Simulation summary

compound  case  method  remark  shortest bond from adsorbate Ni to surface Si [Å]  shortest bond from adsorbate Ni to surface Ni [Å]  shortest bond from adsorbate C to surface Ni [Å]  shortest bond from adsorbate C to surface Si [Å]  longest Ni-C bond length within the adsorbate [Å]  longest C-C bond length within the adsorbate [Å]
Ni(CH<sub>2</sub>CHCH<sub>2</sub>)<sub>2</sub> adsorbed on the N(CH<sub>3</sub>)<sub>2</sub>-precovered (2.6 nm⁻²), Ni/Si-terminated NiSi(111) surface  supercell area of 1.16 nm²  rev-vdW-DF2  the layer rearranges into a higher form than its reference, and a lower one may exist  2.28  2.70  2.09  1.95  2.27  1.47